Simulation summary

r²SCAN run on tetragonal Mn2Co4GeSi (P4/mmm) finished: maximum on-site magnetic moment = 3.21 Bohr magnetons, μ_0M_s = 1.30 T, abs((N_↑ − N_↓)/(N_↑ + N_↓)) at EF = 97 %, E(lowest non-FM order) − E(FM) = 167 meV per magnetic atom